Formula	Space group	Case	Method	Remark	Result	expt.
MgZnO2	R3m	-1% biaxial strain in the (0001) plane	GGA-PBEsol	-	calculated band gap 1.44 eV	Mg0.5Zn0.5O (alloy): band gap = 4.5 eV (film, metastable solid solution)
InNaSe$_2$	P$\bar{3}$m1	-3% biaxial strain in the (0001) plane, other dimensions held	r²SCAN	-	wavenumber of the lowest-lying optical phonon at the Brillouin zone centre (negative if imaginary) 114.5 cm⁻¹; mean clamped-ion dielectric constant 6.513; long-wavelength refractive index n$_∞$ averaged over polarisation directions 2.552	-
BaLa$_2$Pt	R3m	-	MACE-MPA-0 (machine-learned potential)	-	arithmetic mean of the Voigt and Reuss shear moduli 8.89 GPa; Hill-averaged Young's modulus 23.19 GPa; elastic constant C$_{11}$ 36.15 GPa; elastic constant C$_{12}$ 14.95 GPa; elastic constant C$_{13}$ 12.88 GPa; elastic constant C$_{33}$ 26.59 GPa	-
Al$_2$MgO$_6$Ti	R3	-	AM05	doubtful	electron effective mass 4.06 mₑ	-